Calculations on a freestanding 1.84-nm-thick (10-10)-oriented thin film of Al3Cu2 (P-3m1, #164) (16-atomic-layer slab with two Al-terminated surfaces) with r2SCAN yield an optimized spacing between layers 1 and 2, counted from the top surface of 1.183 Å, an optimized spacing between layers 2 and 3, counted from the top surface of 1.215 Å and an optimized spacing between layers 3 and 4, counted from the top surface of 1.209 Å.
Calculations on a freestanding 0.83-nm-thick (101)-oriented thin film of IrSi (Pnma, #62) (12-atomic-layer slab, Ir-terminated on both sides, unrelaxed spacing of 0.21 Å to the subsurface Si layer) with r2SCAN (remark: magnetic here, unlike the bulk, perhaps spuriously) yield an optimized spacing between layers 1 and 2, counted from the top surface of 0.032 Å, an optimized spacing between layers 2 and 3, counted from the top surface of 0.487 Å and an optimized spacing between layers 3 and 4, counted from the top surface of 1.054 Å.
With r2SCAN, we obtain for a freestanding 0.79-nm-thick (100)-oriented thin film of Al2Pt (Fm-3m, #225) (5-atomic-layer slab with two Al-terminated surfaces) an optimized spacing between layers 1 and 2, counted from the top surface of 1.316 Å, an optimized spacing between layers 2 and 3, counted from the top surface of 1.540 Å and an optimized spacing between layers 3 and 4, counted from the top surface of 1.540 Å.
With r2SCAN, we obtain for a freestanding 1.8-nm-thick (10-10)-oriented thin film of Al3Ni2 (P-3m1, #164) (16-atomic-layer slab with two Al-terminated surfaces) an optimized spacing between layers 1 and 2, counted from the top surface of 1.074 Å, an optimized spacing between layers 2 and 3, counted from the top surface of 1.179 Å and an optimized spacing between layers 3 and 4, counted from the top surface of 1.124 Å.